Task: estimate the DD-RSH-CAM result for ordered Ca0.25Sr0.75S (P4/mmm) (under biaxial strain of -1.5% in the (100) plane).
Answer: calculated E_gap 4.1 eV

Q: What does HSE06 hybrid DFT give for SrNiIn3 (Fmm2)?
A: The calculated E_gap is 0.0 eV.